DFT results

Formula  Space group  System  Method  Result
Nb3V3As2  R32, rhombohedral  +1.6% [11-20] uniaxial strain, lateral dimensions fixed  DFT-PBE  strain-induced change in total energy 3.296 meV/atom; tension-positive uniaxial stress 4.475 GPa
MgZnO2  Pmn21, orthorhombic  -2.4% [001] uniaxial strain, lateral dimensions fixed  PET-MAD-S 1.6 (machine-learned potential)  strain-induced change in total energy 3.630 meV/atom; tension-positive uniaxial stress -4.066 GPa
Sn3PbSe2Te2  I4/mmm, tetragonal  +3% (001) biaxial strain, out-of-plane dimension fixed  MACE-MPA-0 (machine-learned potential)  strain-induced change in total energy 17.24 meV/atom; direction-averaged in-plane stress σ_ip (positive for tension) 2.751 GPa
spinel cadmium indate  Fd-3m, cubic  +2.4% (001) biaxial strain, out-of-plane dimension fixed  SevenNet-l3i5 (machine-learned potential)  strain-induced change in total energy 13.96 meV/atom; direction-averaged in-plane stress σ_ip (positive for tension) 6.087 GPa